| Crystal | System | Functional | Remark | Result |
|---|---|---|---|---|
| COOH* → CO$_2$* + H* on the Si/Ti-terminated C54-TiSi$_2$(131) surface (lattice parameters a < b < c) | - | rev-vdW-DF2 | - | length of the breaking O-H bond in the transition state 1.25 Å; ν‡ (magnitude of the imaginary frequency, fixed slab) 1250 1/cm; net Bader charge of the adsorbate at the transition state -1.53 e; ZPE correction to E$_a$,fwd -0.17 eV |
| H$_2$O* → OH* + H* on Rh(211) precovered with 5.6 Cl/nm² | slab cell with a surface area of 1.07 nm² | rev-vdW-DF2 | - | length of the breaking O-H bond in the transition state 1.60 Å; ν‡ (magnitude of the imaginary frequency, fixed slab) 667 1/cm; net Bader charge of the adsorbate at the transition state -0.26 e; ZPE correction to E$_a$,fwd -0.22 eV |
| H abstraction from H$_2$O* forming OH* and H* on Ir(211) functionalized with 1.6 acac per nm² | 1.82 nm² cell, acac: acetylacetonate | rev-vdW-DF2 | the layer has a lower arrangement that the search missed; counts from the reactant's rearranged layer; the top may be too high, as its layer is in a higher form than the reactant's; the search may have missed a lower arrangement of the layer | length of the breaking O-H bond in the transition state 1.39 Å; ν‡ (magnitude of the imaginary frequency, fixed slab) 1143 1/cm; net Bader charge of the adsorbate at the transition state -0.16 e; ZPE correction to E$_a$,fwd -0.20 eV |
| the reaction HCOOH* + F* → HCOO* + HF* on Pt(111) | - | rev-vdW-DF2 | - | length of the breaking O-H bond in the transition state 1.38 Å; H–F distance in the transition state, forming bond 1.03 Å; ν‡ (magnitude of the imaginary frequency, fixed slab) 61 1/cm; net Bader charge of the adsorbate at the transition state -0.53 e |